Computed values

formula	system	theory	remark	⁷¹Ga quadrupole coupling constant (C_Q) [MHz]
amorphous oxide with a metal composition of In:Ga:Zn = 1:3:2	Ga atom (bonded to 4 O; 3.85 Å from the defect) at an O vacancy holding one H (charge +1; as H on metal; the missing O was bonded to 1 In and 2 Ga; nearest metals Ga at 1.8 Å, In at 2.1 Å, Ga at 2.8 Å, Ga at 3.2 Å and Ga at 3.2 Å)	LAK on r2SCAN geometries	such values missed their lab check; a learned potential made the glass	18.6